First-principles data

| Crystal | Space group | System | Functional | Result |
|---|---|---|---|---|
| cobalt nickel silicide Co$_3$NiSi$_4$ | R3, rhombohedral | at 1.5 GPa | r²SCAN | average DOS within approximately ±0.2 eV of the Fermi level 0.373 states/eV per atom |
| magnesium zinc oxide MgZn$_3$O$_4$ | Pm, monoclinic | - | rigid-ion Morse (force field) | cell volume per atom 12 Å3/atom |